| Crystal | Method | Remark | Valence band maximum relative to vacuum [eV] | Vacuum-aligned conduction band minimum [eV] |
|---|---|---|---|---|
| fluorinated monoclinic HfO2(-111), with 18.3 F per nm² | HSE06//r2SCAN+rVV10 | the surface is metastable, as it has a lower form; a thin slab's edges, which may be those of its other face | -10.55 | -4.21 |